First-principles data

Compound & Symmetry & System & Method & Remark & Result \\
\hline
SiO₂ & P3₁21 & α-quartz structure, (112̄0)[0001] shear, all other stress components relaxed & RPBE & the indices depend on the axes' setting, which may be turned 180° about c from the usual one & shear component of the Cauchy stress at an imposed shear strain of 28% 16.0 GPa; shear component of the Cauchy stress at an imposed shear strain of 31.5% 18.1 GPa \\
AlH(CH₃)I(ads) → AlH(CH₃)(ads) + I(ads) on Al-terminated θ-phase CuAl₂(001) & - & - & RPBE//rev-vdW-DF2 & this method puts whole depositions too far uphill & ΔE of reaction with adsorbates at infinite separation 0.02 eV \\
V_O–F complex near the a-Al₂O₃/a-InGaZnO₄ interface & - & 5.1 Å deep in a-Al₂O₃, measured from interface 2 & hybrid DFT (HSE06) & one site in one model; not checked against measurements & binding energy with respect to atomic F (positive = exothermic binding), q = +1 → +1 6.67 eV \\
bare (001) surface of C54-TiSi₂ & - & C atom (bonded to O and Co, and to Si and Ti of the surface) of intact adsorbed CoCp(CO)2, 0.64 nm⁻² coverage & RPBE ΔSCF on r2SCAN+rVV10 geometries & not checked against measurements; the thin slab distorts; the surface is metastable, as it has a lower form; at best metastable, as a reacted form is lower; a bond of the surface opens & C 1s binding energy shift vs. C bound to O and Co in gaseous CpCo(CO)2 (adsorbate-free surface's work function added) -3.78 eV \\
H_i in a-In-Ga-Zn-O (In:Ga:Zn = 1:3:6) & - & -1 charge, hydroxyl H on an O linked to Zn at 1.96, 2.01 Å, next O at 2.52 Å from H & DFT (r2SCAN) & a learned potential made the glass; this method's wavenumbers just missed their lab check & harmonic ν(O-H) 3551 cm-1; length of the O–H bond 0.969 angstrom; Bader charge of H 0.53 e \\
gaseous Mo(NtBu)2(NMe2)2⁺ & - & doublet, cation of: bis(tert-butylimido)bis(dimethylamido)molybdenum & ωB97X-D3(BJ) & - & highest Hirshfeld spin population on one tert-butylimido ligand 0.11; minimum Hirshfeld-partitioned net spin population of an N(CH₃)₂ ligand 0.13; highest sum of Hirshfeld atomic spin populations over one dimethylamido ligand 0.87 \\
clean (100)-oriented MgO surface & - & C atom (in C5H7O2; bonded to O and 2 C; one of 2 alike) of reacted acetylacetone (enol) (split into C5H7O2 (on Mg) and H (on O)), 0.71 nm⁻² coverage & PBEsol ΔSCF on r2SCAN+rVV10 geometries & not checked against measurements; other products may be lower; less sure, as electrons probably drifted into a level that the hole pulls down & C 1s binding energy shift vs. gas-phase acetylacetone (reference C bonded to O and 2 C, bond lengths to non-H atoms 1.31, 1.38 and 1.49 Å) -1.74 eV \\
amorphous indium gallium zinc oxide with an atomic ratio of In:Ga:Zn = 1:1:4 & - & O atom (bonded to 1 In and 3 Zn at 1.98 to 2.27 Å), sample 4, generated by quenching, no defect introduced & DFT (r2SCAN) & such values missed their lab check; a learned potential made the glass; the sign means little, as η is near 1 & ¹⁷O NMR quadrupolar coupling parameter C_Q -2.12 MHz; electric-field-gradient (EFG) asymmetry η 1 \\